Compound; Symmetry; Method; Result
hexagonal LaB₂N₃; P6₃/mcm; DFT (r2SCAN); atomic volume 11.6 A^3/atom
triclinic sodium hexafluoronickelate(III); P-1; r2SCAN+U; ΔHf -2.59 eV atom⁻¹